CaCdCs2I6 (space group P-3m1, trigonal) by r²SCAN+rVV10 -> cesium 5p occupation number per atom 6.0, occupied Cs 5p band center relative to the valence band maximum -7.55 eV, cadmium 4d occupation number per atom 10, occupied Cd 4d band center relative to the valence band maximum -7.78 eV, iodine 5p occupation number per atom 5.6, occupied I 5p band center relative to the valence band maximum -1.26 eV
NNbO (space group C2/m, monoclinic) by r2SCAN -> niobium 4d occupation number per atom 2.6, occupied Nb 4d band center relative to the valence band maximum -3.65 eV, oxygen 2p occupation number per atom 4.8, occupied O 2p band center relative to the valence band maximum -3.14 eV, nitrogen 2p occupation number per atom 4.1, occupied N 2p band center relative to the valence band maximum -2.18 eV
B4Gd2O9 (space group P-1, triclinic) by r2SCAN -> gadolinium 5d occupation number per atom 1.1, occupied Gd 5d band center relative to the valence band maximum -2.82 eV, gadolinium 4f occupation number per atom 7.1, occupied Gd 4f band center relative to the valence band maximum -2.43 eV, boron 2p occupation number per atom 1.0, occupied B 2p band center relative to the valence band maximum -5.34 eV
Al3LaRu (space group P6_3/mmc, hexagonal) by r2SCAN -> lanthanum 5d occupation number per atom 2.4, mean energy of the filled lanthanum 5d states measured from the Fermi level -2.54 eV, lanthanum 4f occupation number per atom 0.2, mean energy of the filled lanthanum 4f states measured from the Fermi level -1.35 eV, ruthenium 4d occupation number per atom 7.7, mean energy of the filled ruthenium 4d states measured from the Fermi level -2.90 eV
Hf6Ir5Ni (space group Immm, orthorhombic) by r2SCAN -> hafnium 5d occupation number per atom 3.0, mean energy of the filled hafnium 5d states measured from the Fermi level -3.55 eV, nickel 3d occupation number per atom 8.9, mean energy of the filled nickel 3d states measured from the Fermi level -2.05 eV, iridium 5d occupation number per atom 7.9, mean energy of the filled iridium 5d states measured from the Fermi level -3.71 eV
La5Ni2Si (space group I4/mcm) by r2SCAN -> silicon 3p occupation number per atom 3.0, mean energy of the filled silicon 3p states measured from the Fermi level -1.84 eV
ordered Hf0.75Ti0.25In (space group Pmna, orthorhombic) by r2SCAN -> indium 5p occupation number per atom 2.3, mean energy of the filled indium 5p states measured from the Fermi level -3.23 eV
C8H7ClO2S (space group P2_1/c, monoclinic) by r²SCAN+rVV10 -> carbon 2p occupation number per atom 2.7, occupied C 2p band center relative to the valence band maximum -5.41 eV, hydrogen 1s occupation number per atom 0.6, occupied H 1s band center relative to the valence band maximum -6.51 eV, oxygen 2p occupation number per atom 4.5, occupied O 2p band center relative to the valence band maximum -5.36 eV
AgZnZr2 (space group P4/mmm, tetragonal) by r2SCAN -> zirconium 4d occupation number per atom 3.4, mean energy of the filled zirconium 4d states measured from the Fermi level -1.50 eV, silver 4d occupation number per atom 9.7, mean energy of the filled silver 4d states measured from the Fermi level -5.20 eV, zinc 3d occupation number per atom 9.9, mean energy of the filled zinc 3d states measured from the Fermi level -7.03 eV
C7H7BrN2O (space group P2_1, monoclinic) by r²SCAN+rVV10 -> nitrogen 2p occupation number per atom 4.0, occupied N 2p band center relative to the valence band maximum -5.73 eV, bromine 4p occupation number per atom 5.0, occupied Br 4p band center relative to the valence band maximum -2.45 eV
BeGeZr (space group P6_3/mmc, hexagonal) by r2SCAN -> zirconium 4d occupation number per atom 3.1, mean energy of the filled zirconium 4d states measured from the Fermi level -2.58 eV, germanium 4s occupation number per atom 1.0, mean energy of the filled germanium 4s states measured from the Fermi level -10.20 eV, germanium 4p occupation number per atom 2.8, mean energy of the filled germanium 4p states measured from the Fermi level -3.91 eV
Zr2Cu5Zn5 (space group Pmmm) by r2SCAN -> zirconium 4d occupation number per atom 3.5, mean energy of the filled zirconium 4d states measured from the Fermi level -1.97 eV, copper 3d occupation number per atom 9.7, mean energy of the filled copper 3d states measured from the Fermi level -3.46 eV, zinc 3d occupation number per atom 10, mean energy of the filled zinc 3d states measured from the Fermi level -7.57 eV
C3SiV6 (space group P2_1/m, monoclinic) by r2SCAN -> vanadium 3d occupation number per atom 3.9, mean energy of the filled vanadium 3d states measured from the Fermi level -2.52 eV, silicon 3p occupation number per atom 3.0, mean energy of the filled silicon 3p states measured from the Fermi level -3.82 eV, carbon 2p occupation number per atom 3.4, mean energy of the filled carbon 2p states measured from the Fermi level -4.44 eV
ordered BaSe0.2S0.8 (space group Immm, orthorhombic) by r²SCAN+rVV10 -> barium 5p occupation number per atom 6.0, occupied Ba 5p band center relative to the valence band maximum -11.65 eV, selenium 4p occupation number per atom 5.5, occupied Se 4p band center relative to the valence band maximum -0.70 eV, sulfur 3p occupation number per atom 5.5, occupied S 3p band center relative to the valence band maximum -0.83 eV
P3Rh6SiSr (space group P-6m2, hexagonal) by r2SCAN -> rhodium 4d occupation number per atom 8.4, mean energy of the filled rhodium 4d states measured from the Fermi level -3.20 eV, silicon 3p occupation number per atom 2.7, mean energy of the filled silicon 3p states measured from the Fermi level -4.96 eV, phosphorus 3p occupation number per atom 3.5, mean energy of the filled phosphorus 3p states measured from the Fermi level -4.92 eV
Fr2PuO5 (space group P4/mmm) by r²SCAN+U -> plutonium 6d occupation number per atom 1.7, mean energy of the filled plutonium 6d states measured from the Fermi level -3.79 eV, plutonium 5f occupation number per atom 4.9, mean energy of the filled plutonium 5f states measured from the Fermi level -2.11 eV, oxygen 2p occupation number per atom 4.5, mean energy of the filled oxygen 2p states measured from the Fermi level -2.36 eV
ScMgSi (space group I4/mmm) by r2SCAN -> scandium 3d occupation number per atom 1.9, mean energy of the filled scandium 3d states measured from the Fermi level -1.66 eV, silicon 3p occupation number per atom 3.8, mean energy of the filled silicon 3p states measured from the Fermi level -2.26 eV
MnAg4Au5 (space group P4/mmm) by r2SCAN -> manganese 3d occupation number per atom 5.5, mean energy of the filled manganese 3d states measured from the Fermi level -3.54 eV, silver 4d occupation number per atom 9.9, mean energy of the filled silver 4d states measured from the Fermi level -4.67 eV, gold 5d occupation number per atom 9.8, mean energy of the filled gold 5d states measured from the Fermi level -4.44 eV
AlBBa2Pd6 (space group R-3m, rhombohedral) by r2SCAN -> boron 2p occupation number per atom 2.5, mean energy of the filled boron 2p states measured from the Fermi level -3.99 eV
Pt2SrZn2 (space group I4/mmm, tetragonal) by r2SCAN -> platinum 5d occupation number per atom 9.4, mean energy of the filled platinum 5d states measured from the Fermi level -3.14 eV, zinc 3d occupation number per atom 10, mean energy of the filled zinc 3d states measured from the Fermi level -7.29 eV
La6CoRh (space group R-3) by r2SCAN -> rhodium 4d occupation number per atom 8.3, mean energy of the filled rhodium 4d states measured from the Fermi level -3.04 eV
CuLa2Zn3 (space group Fmmm, orthorhombic) by r2SCAN -> zinc 3d occupation number per atom 9.9, mean energy of the filled zinc 3d states measured from the Fermi level -7.35 eV
Au8GeSb2 (space group C2/m) by r2SCAN -> gold 5d occupation number per atom 9.7, mean energy of the filled gold 5d states measured from the Fermi level -4.59 eV, germanium 4s occupation number per atom 1.7, mean energy of the filled germanium 4s states measured from the Fermi level -8.96 eV, germanium 4p occupation number per atom 2.9, mean energy of the filled germanium 4p states measured from the Fermi level -4.42 eV
Ca2Ge4Ni3Ru (space group P-4m2, tetragonal) by r2SCAN -> nickel 3d occupation number per atom 8.9, mean energy of the filled nickel 3d states measured from the Fermi level -2.03 eV, ruthenium 4d occupation number per atom 7.6, mean energy of the filled ruthenium 4d states measured from the Fermi level -2.40 eV, germanium 4s occupation number per atom 1.5, mean energy of the filled germanium 4s states measured from the Fermi level -8.98 eV